Simulation summary

| compound | space group | case | method | remark | result |
|---|---|---|---|---|---|
| monoclinic HfO2 | P21/c | Tc on Hf's site, charge -1, spin 1, about C1 symmetry, nucleus: O with 2 Hf at 2.03 to 2.10 Å and 1 Tc at 2.09 Å, 2.09 Å from the atom with the most spin | PBEsol on HSE06 geometries | - | isotropic part of the ¹⁷O hyperfine tensor 2.27 MHz; ¹⁷O dipolar hyperfine coupling T (A∥ = a_iso + 2T) -2.86 MHz; ¹⁷O nuclear quadrupole coupling e²Qq/h -2.90 MHz; atomic spin population (Voronoi partitioning) 0.049 electrons |
| m-zirconium dioxide | - | Sc–H defect pair (Sc_Zr–H_i), charge +1, spin 1/2, about C1 symmetry, nucleus: O with 3 Zr at 2.06 to 2.15 Å, 2.74 Å from the atom with the most spin | r²SCAN on HSE06 geometries | a lower, rearranged state exists; in a test radical the isotropic part was over 25% off the all-electron value | isotropic part of the ¹⁷O hyperfine tensor -8.68 MHz; ¹⁷O dipolar hyperfine coupling T (A∥ = a_iso + 2T) -9.75 MHz |
| sapphire (aluminum oxide) | - | Mo interstitial (Mo_i), charge +1, spin 1/2, about Ci symmetry, nucleus: O with 4 Al at 1.87 to 2.17 Å and 1 Mo at 2.12 Å, 2.12 Å from the atom with the most spin, mean of 2 alike | r²SCAN on HSE06 geometries | in a test radical the isotropic part was over 25% off the all-electron value | isotropic part of the ¹⁷O hyperfine tensor -4.68 MHz; ¹⁷O dipolar hyperfine coupling T (A∥ = a_iso + 2T) -5.54 MHz |